DFT results

At the r2SCAN level, triclinic BaYFe4O7 in P1, No. 1 shows a net moment of 0.07 μB per atom.